Computed values

At the r²SCAN level, Ta6AlC6O2 (space group P-4m2) (partner: Cu(111)) shows a W_adh with Cu(111) (DFT, r²SCAN) of 1.89 J/m².